DFT results

HSE06 run on indium gallium zinc oxide (ZnInGaO₄) (space group #160), Rh substitutional on Ga (Rh(Ga)) (remark: less sure for a partly filled d or f shell; a charge may not be stable; the host's gap may be too narrow) finished: double donor level (2+/+) above E_v = 0.15 eV, double donor level (2+/+) below E_c = 2.88 eV